{"compound": "VOCl (vanadium oxymonochloride)", "space_group": "P2/c, no. 13", "method": "rev-vdW-DF2", "mean distance from the V site to its 2 nearest neighbours [Å]": 1.934}